{"compound": "Ru3Y on HfO2", "method": "r²SCAN with HSE06 band edges", "remark": "a learned potential made the glass; doubtful", "p-type Schottky barrier [eV]": 4.248}
{"compound": "Rh(111) deposited on La2SiO5(−101)", "method": "r²SCAN+rVV10", "interlayer distance at the interface [Å]": 2.00}
{"compound": "film of CaCu5-type YCo5(10-10) on tetragonal Ag2BaGeS4(110)", "method": "r²SCAN+rVV10", "remark": "this method failed a lab check: work of separation", "interface separation energy [J m-2]": 1.94}
{"compound": "cubic GaP(110) with a tetragonal VNi3(101) overlayer", "method": "r²SCAN+rVV10 with HSE06 band edges", "remark": "this method failed a lab check: a barrier's change between two metals on one substrate", "n-type Schottky barrier [eV]": 1.38, "p-type Schottky barrier [eV]": 0.83}
{"compound": "InAlSb (87.5% In)–In0.9375Ga0.0625As0.1875Sb0.8125 heterointerface on a (001) In0.5625Ga0.4375Sb substrate", "method": "HSE06 + spin-orbit coupling", "remark": "a layer has next to no gap", "barrier height for electrons going from In0.875Al0.125Sb to In0.9375Ga0.0625As0.1875Sb0.8125 [eV]": -0.384, "barrier height for holes going from In0.875Al0.125Sb to In0.9375Ga0.0625As0.1875Sb0.8125 [eV]": 0.052, "theoretical band gap E_g of In0.875Al0.125Sb [eV]": 0.344, "theoretical band gap E_g of In0.9375Ga0.0625As0.1875Sb0.8125 [eV]": 0.013}
{"compound": "interface between Ru2Si and AlN(0001)", "method": "r²SCAN with HSE06 band edges", "remark": "this method failed its lab check", "n-type Schottky barrier [eV]": 2.39, "p-type Schottky barrier [eV]": 3.21}
{"compound": "largely disordered NiZr on ZrO2", "method": "DFT-r2SCAN", "remark": "a learned potential made the glass", "Φ_m,vac (separated metal slab) [eV]": 3.449, "unrelaxed W_sep [J m-2]": 3.840}
{"compound": "interface between VP and SiGe(110)", "method": "DFT-r2SCAN", "γ_int [J m-2]": 1.72}
{"compound": "HfSSe/CdI2 van der Waals heterostructure", "method": "r²SCAN+rVV10 with HSE06 band edges", "barrier height for electrons going from CdI2 to HfSSe [eV]": -1.224}
{"compound": "P42/mnm TaO2(110) on P3121 Te(10-10)", "method": "r²SCAN+rVV10", "remark": "this method failed a lab check: work of separation", "interface separation energy [J m-2]": 0.86}
{"compound": "interface between TiB2 and CdSe(0001)", "method": "DFT-r2SCAN", "γ_int [J m-2]": 2.00}
{"compound": "interface between MgIn and SiGe(100)", "method": "DFT-r2SCAN", "γ_int [J m-2]": 0.60}